{"formula": "interstitial oxygen in amorphous indium zinc oxide (In:Zn = 1:1)", "case": "at a site where it rests at charge 0 as a peroxide ion, with O bonded to In at 2.19 Å, In at 2.23 Å, In at 2.30 Å, and O bonded to Zn at 1.99 Å, In at 2.27 Å", "xc": "DFT-HSE06", "remark": "a learned potential made the glass; not checked against measurements, and a related check on crystals missed; one site in one model; includes a lasting rearrangement of the glass", "(0/2-) defect level above the top of the valence band [eV]": 1.13}
{"formula": "Si adlayer on the Ir(211) surface", "case": "1.09 nm² cell", "xc": "rev-vdW-DF2", "E_f per adsorbate at 0.9 nm⁻² (average, referenced to SiH₄(g) and H₂(g)) [eV]": -2.46, "E_f per adsorbate at 3.7 nm⁻² (average, referenced to SiH₄(g) and H₂(g)) [eV]": -2.27, "E_f per adsorbate at 5.5 nm⁻² (average, referenced to SiH₄(g) and H₂(g)) [eV]": -2.01, "E_f per adsorbate at 7.3 nm⁻² (average, referenced to SiH₄(g) and H₂(g)) [eV]": -1.82, "E_f per adsorbate at 9.1 nm⁻² (average, referenced to SiH₄(g) and H₂(g)) [eV]": -1.66, "E_f per adsorbate at 11.0 nm⁻² (average, referenced to SiH₄(g) and H₂(g)) [eV]": -1.51}
{"formula": "gas-phase reaction CH2C(NH2)NH2 → CH2CNH2 + NH2", "xc": "a collision-limit estimate on ωB97M(2)//PBE0-D3(BJ) with Lindemann falloff", "remark": "not checked against measurements", "log10 of the upper limit to the rate constant in s⁻¹ at 300 °C in 100 Pa of N₂": -19.7}
{"formula": "H-terminated Si(111)", "case": "neutral Sb atom on Si's site, 1.15 nm² cell", "xc": "r2SCAN+rVV10", "remark": "this method missed its lab check", "segregation energy from the eighth atomic layer to the top atomic layer (negative if favourable) [eV]": 0.47, "segregation energy from the eighth atomic layer to the second atomic layer (negative if favourable) [eV]": 0.12, "segregation energy from the eighth atomic layer to the third atomic layer (negative if favourable) [eV]": 0.03, "segregation energy from the eighth atomic layer to the fourth atomic layer (negative if favourable) [eV]": 0.02, "segregation energy from the eighth atomic layer to the top atomic layer, with that site's H gone to the gas as ½ H2 (negative if favourable) [eV]": -0.94}
{"formula": "SiI₄ on an amorphous Al₂O₃ film surface with [OH] = 7.2 nm⁻²", "case": "coverage 0.90 per nm², reacted: split into SiI3 (on O) and I (unbound), 1 I-Si bond opened", "xc": "ωB97M-V//r2SCAN+rVV10", "remark": "not checked against measurements; one small patch, and a learned potential made the glass; the surface is metastable, as it has a lower form; other products may be lower", "reactive adsorption energy from the gas (negative if exothermic) [eV]": -1.86}
{"formula": "gas-phase reaction e + Ni(CO)₂(N₂) → CO⁺ + Ni(CO)(N₂) + 2e", "xc": "ωB97M-V//ωB97X-D3(BJ)", "remark": "not checked against measurements", "thermochemical threshold at 0 K [eV]": 15.40}
{"formula": "Al(NMe2)3 adsorbed on bare Mo(110)", "case": "coverage 0.89 per nm², intact", "xc": "r2SCAN+rVV10", "surface distortion energy [eV]": 0.31, "deformation energy of the adsorbate [eV]": 1.54, "adsorbate-surface interaction energy relative to the deformed fragments [eV]": -5.32, "dispersion component of the adsorption energy from the nonlocal correlation functional [eV]": -1.10}
{"formula": "gas-phase dissociative ionization e⁻ + TaCl3(OEt) → TaCl2(OEt)⁺ + Cl + 2 e⁻", "xc": "B2GP-PLYP-D3(BJ)//ωB97X-D3(BJ)", "remark": "not checked against measurements", "thermochemical threshold at 0 K [eV]": 11.01}